At the LC-ωPBE-D3(BJ)/SMD//B3LYP-D4 level, hydrolytic cleavage of the silicon–germanium bond of the SiGe model compound SiHF2-GeH3 by H2O in an aqueous medium (in neat water with 3 additional explicit waters, associative route) (remark: this method missed its lab check; ωB97M-V's barriers for Ge and SiGe are far above those from measured etch rates) shows a free energy of activation ΔG_act (25 °C, max. rise from reactants or any prior minimum) of 82.1 kJ mol⁻¹ and a log₁₀(k_TST/s⁻¹) per bond (pure H₂O, 25 °C) of -1.6.
At the ωB97M-V/SMD//B3LYP-D4 level, the aqueous cleavage of the Ge-O bond of Ge(OH)3-OGe(OH)3 (a cluster model of GeO2) by water (helped by NH3) (3 further explicit waters, etchant at 1 mol/L, associative path) (remark: this method missed its lab check) shows a free energy of activation ΔG_act (25 °C, max. rise from reactants or any prior minimum) of 32.5 kJ mol⁻¹, a common logarithm of the transition-state theory (TST) rate per bond per second in 1 molar etchant at 25 °C of 7.1 and a log10 of the dilute-limit bimolecular TST rate constant per bond in M⁻¹ s⁻¹ at 25 °C of 7.1.
At the LC-ωPBE-D3(BJ)/SMD//B3LYP-D4 level, the oxidation of the Si–Ge bond in Si(OSiH3)(GeH3)2-GeH3 (a cluster model of SiGe beneath its native oxide) by HO2⁻ in aqueous solution (multistep oxidation in 1 M etchant with 3 extra explicit solvent waters) (remark: this method missed its lab check; rough, as its top isn't a saddle; ωB97M-V's barriers for Ge and SiGe are far above those from measured etch rates) shows a free energy of activation ΔG_act (25 °C, max. rise from reactants or any prior minimum) of 42.1 kJ mol⁻¹ and a common logarithm of the transition-state theory (TST) rate per bond per second in 1 molar etchant at 25 °C of 5.4.
At the r²SCAN-D4/SMD//B3LYP-D4 level, HO2⁻-induced Si–Ge scission in SiH2(GeH3)-GeH3 (a cluster mimicking SiGe) in aqueous medium via a pathway that preserves the reagent's O–O bond (associative pathway, 3 additional explicit waters, etchant concentration 1 mol/L) (remark: this method missed its lab check; ωB97M-V's barriers for Ge and SiGe are far above those from measured etch rates) shows a free energy of activation ΔG_act (25 °C, max. rise from reactants or any prior minimum) of 44.1 kJ mol⁻¹ and a common logarithm of the transition-state theory (TST) rate per bond per second in 1 molar etchant at 25 °C of 5.1.
At the ωB97M-V/SMD//B3LYP-D4 level, the breaking of the silicon-silicon bond in SiH(SiH3)2-SiH3 (a molecular model of silicon) by HF under aqueous conditions (3 extra explicit H2O, [etchant] = 1 M, direct route, no adduct) (remark: this method missed its lab check) shows a free energy of activation ΔG_act (25 °C, max. rise from reactants or any prior minimum) of 119.2 kJ mol⁻¹, a common logarithm of the transition-state theory (TST) rate per bond per second in 1 molar etchant at 25 °C of -8.1 and a log10 of the dilute-limit bimolecular TST rate constant per bond in M⁻¹ s⁻¹ at 25 °C of -8.1.
According to ωB97M-V/C-PCM//B3LYP-D4, the aqueous-phase reaction of H2O with Ge(GeH3)(OH)2-GeH3 (Ge cluster model) that breaks the Ge-Ge bond (in neat water with 3 additional explicit waters, associative route) (remark: this method missed its lab check; ωB97M-V's barriers for Ge and SiGe are far above those from measured etch rates) has a free energy of activation ΔG_act (25 °C, max. rise from reactants or any prior minimum) of 140.0 kJ mol⁻¹ and a log₁₀(k_TST/s⁻¹) per bond (pure H₂O, 25 °C) of -11.7.
According to ωB97M-V/SMD//B3LYP-D4, the aqueous cleavage of the W-O bond of WO2(OH)-OWO2OH (a cluster model of WO3) by NH3 (3 further explicit waters, etchant at 1 mol/L, a path on which the metal first binds the new group) (remark: this method missed its lab check; the metal has fewer neighbors than in many solids, so may react far more easily than its film; the metal may hold too few waters; ωB97M-V's barriers on metals are below measured ones; forms with a further bridge, which can be much lower, were left out) has a free energy of activation ΔG_act (25 °C, max. rise from reactants or any prior minimum) of 69.6 kJ mol⁻¹ and a common logarithm of the transition-state theory (TST) rate per bond per second in 1 molar etchant at 25 °C of 0.6.
At the ωB97M-V/SMD//B3LYP-D4 level, HF/HCl-induced Si–O scission in Si(OSiH3)3-OH (a cluster mimicking SiO2) in aqueous medium (reactants plus 3 explicit H2O, preformed etchant complex conc. 1 M, associative mechanism) (remark: this method missed its lab check) shows a free energy of activation ΔG_act (25 °C, max. rise from reactants or any prior minimum) of 63.4 kJ mol⁻¹ and a lg(k/s⁻¹) per bond from Eyring theory at 25 °C and c(preassociated etchant) = 1 mol/L of 1.7.
At the LC-ωPBE-D3(BJ)/SMD//B3LYP-D4 level, the aqueous reaction of the OH⁻ ion with Ti(OH)3-NHTi(OH)3 (a model cluster for the oxidised surface of titanium nitride) that breaks the Ti–N bond (3 additional explicit water molecules, 1 M etchant, hydrolysis) (remark: this method missed its lab check; the metal has fewer neighbors than in many solids, so may react far more easily than its film; the metal may hold too few waters; ωB97M-V's barriers on metals are below measured ones; forms with a further bridge, which can be much lower, were left out) shows a free energy of activation ΔG_act (25 °C, max. rise from reactants or any prior minimum) of 18.7 kJ mol⁻¹ and a common logarithm of the transition-state theory (TST) rate per bond per second in 1 molar etchant at 25 °C of 9.5.
According to ωB97M-V/C-PCM//B3LYP-D4, the Si-O bond-breaking step in the wet etch of Si(CH3)3-OSiH3 (low-k organosilicate glass cluster model) by aqueous F⁻ with NH4⁺ (reactants plus 3 explicit H2O, preformed etchant complex conc. 1 M, associative mechanism) (remark: this method missed its lab check) has a free energy of activation ΔG_act (25 °C, max. rise from reactants or any prior minimum) of 83.1 kJ mol⁻¹ and a lg(k/s⁻¹) per bond from Eyring theory at 25 °C and c(preassociated etchant) = 1 mol/L of -1.8.
At the ωB97M-V/SMD//B3LYP-D4 level, the aqueous cleavage of the Si-O bond of Si(NH2)3-OSiH3 (a cluster model of silicon oxynitride) by water (3 further explicit waters, in pure water, an alternative to the lowest path found, associative path) (remark: this method missed its lab check) shows a free energy of activation ΔG_act (25 °C, max. rise from reactants or any prior minimum) of 82.8 kJ mol⁻¹.
At the r²SCAN-D4/SMD//B3LYP-D4 level, the aqueous cleavage of the Si-Si bond of SiH2(SiH3)-SiH3 (a cluster model of silicon) by HF2⁻ (3 further explicit waters, etchant at 1 mol/L, an alternative to the lowest path found, associative path) (remark: this method missed its lab check) shows a free energy of activation ΔG_act (25 °C, max. rise from reactants or any prior minimum) of 103.4 kJ mol⁻¹.
According to ωB97M-V/SMD//B3LYP-D4, the aqueous cleavage of the Si-N bond of Si(NH2)2(OH)-N(SiH3)2 (a cluster model of silicon nitride) by HF (3 further explicit waters, etchant at 1 mol/L, associative path) (remark: this method missed its lab check; probably overstates the barrier, as another protonated group would leave first; another path, with a much lower barrier, may be taken instead; ωB97M-V's Si-N barriers are far below those from measured etch rates) has a free energy of activation ΔG_act (25 °C, max. rise from reactants or any prior minimum) of 74.4 kJ mol⁻¹ and a common logarithm of the transition-state theory (TST) rate per bond per second in 1 molar etchant at 25 °C of -0.2.
At the LC-ωPBE-D3(BJ)/SMD//B3LYP-D4 level, the reaction of the OH⁻ anion with Si(OSiH3)2(OCH3)–OSiH3 (model compound for SiO2) that cleaves the Si–O linkage in water (associative pathway, 3 additional explicit waters, etchant concentration 1 mol/L) (remark: this method missed its lab check) shows a free energy of activation ΔG_act (25 °C, max. rise from reactants or any prior minimum) of 62.5 kJ mol⁻¹ and a common logarithm of the transition-state theory (TST) rate per bond per second in 1 molar etchant at 25 °C of 1.8.
According to PBE0-D3(BJ)/SMD//B3LYP-D4, the aqueous cleavage of the Si-Si bond of Si(GeH3)2(OH)-SiH3 (a cluster model of SiGe) by HF2⁻ (3 further explicit waters, etchant at 1 mol/L, associative path) (remark: this method missed its lab check) has a free energy of activation ΔG_act (25 °C, max. rise from reactants or any prior minimum) of 80.6 kJ mol⁻¹ and a common logarithm of the transition-state theory (TST) rate per bond per second in 1 molar etchant at 25 °C of -1.3.
According to r²SCAN-D4/SMD//B3LYP-D4, the aqueous cleavage of the Si-Si bond of Si(SiH3)(OH)2-SiH3 (a cluster model of silicon) by two HF (3 further explicit waters, etchant at 1 mol/L, its parts already together, an alternative to the lowest path found, associative path) (remark: this method missed its lab check) has a free energy of activation ΔG_act (25 °C, max. rise from reactants or any prior minimum) of 74.4 kJ mol⁻¹.